| compound | symmetry | case | theory | remark | result |
|---|---|---|---|---|---|
| amorphous In-Zn-O with In:Zn = 1:3 | - | Zn atom (with a share of the trapped electrons; neighbours O at 2.01, 2.02 and 2.05 Å; nearest metal In at 2.70 Å; 1.18 Å from the defect) at an O vacancy (charge 0; the missing O was bonded to 2 In and 1 Zn; nearest metals Zn at 1.2 Å, In at 1.9 Å, In at 2.1 Å, Zn at 3.2 Å and Zn at 3.4 Å) | LAK ΔSCF on r2SCAN geometries | not checked against measurements; a learned potential made the glass | ΔE<sub>B</sub>(Zn 2p) with respect to the pristine-film Zn average 0.52 eV |
| AlH3(N(CH3)3) adsorbed on Al/Ni-terminated NiAl(110) precovered with 3.2 PF3 per nm² | - | 0.94 nm² cell | RPBE//rev-vdW-DF2 | the same calculation in rev-vdW-DF2 missed its lab check on clean surfaces | adsorption energy, with more negative values meaning stronger binding -0.70 eV; adsorption energy penalty vs. the clean surface (positive = weaker binding) 0.36 eV |
| OH/4H-SiC(0001) (1 ML, Si on-top sites) | - | band of the O-H stretch of hydrogen-bonded OH bonded to Si (the 2nd highest in wavenumber of 3 such; one mode per cell) at the reacting site after the step O-H* + HfCl4 → O-HfCl3* + HCl, slab model with a cell area of 1.0 nm² | PBEsol | not checked against measurements; an idealized termination; the product may have lower forms | out-of-plane IR intensity per cell 270 km/mol |
| alpha-quartz SiO2 | P3221 | C on Si's site next to interstitial Li, charge 0, spin 1/2, about C1 symmetry, nucleus: Si with 4 O at 1.60 to 1.66 Å, 2.69 Å from the atom with the most spin | PBEsol on HSE06 geometries | - | integrated spin magnetization in the atom's Voronoi volume 0.004 electrons |
| reaction Ru(CH3)Cp(CO)2* → Ru(CH3)(CO)2* + (Cp)* on Ru(0001) precovered with 1.9 (Cp) per nm² | - | periodic surface cell of 1.59 square nanometres | harmonic transition-state theory on RPBE//rev-vdW-DF2 | only an estimate, as no saddle converged; may be too fast, as any rise to the separated fragments isn't counted | decadic logarithm of the reactive sticking coefficient at 300 °C in the absence of blocking by the layer -16.4 |
| HfZrO4 | Pc | Ga on Hf's site next to a vacancy of O, on the O site with 2 Hf + 1 Zr neighbours at a mean 2.11 Å, net spin 1 μB at charge 0 and 0 μB at charge -1 | r2SCAN | one charge is never the lowest (negative U); such energies were too low in their lab check | vertical emission energy for radiative electron capture at charge state 0 0.42 eV; vertical electron photoionization energy of the defect in charge state -1 3.50 eV |
| amorphous Ga-Zn-O with Ga:Zn = 1:5 | - | Zn atom (bonded to 4 O; 3.46 Å from the defect) at interstitial H (charge -1; as H on metal; nearest metals Zn at 1.6 Å, Zn at 1.8 Å, Zn at 3.0 Å, Zn at 3.0 Å and Zn at 3.2 Å) | LAK on r2SCAN geometries | such values missed their lab check; a learned potential made the glass; usually not the lowest form at this charge | C_Q(⁶⁷Zn) 22.7 MHz |
| monoclinic hafnia | P2<sub>1</sub>/c | Br<sub>O</sub> defect, charge +2, spin 1/2, on the O site with 3 Hf at a mean 2.08 Å, about C1 symmetry, nucleus: O with 3 Hf at 2.12 to 2.30 Å and 1 Br at 2.34 Å, with the most spin | HSE06 | this charge is never the stable one | p-projected spin magnetization within the atom's PAW sphere 0.490 electrons |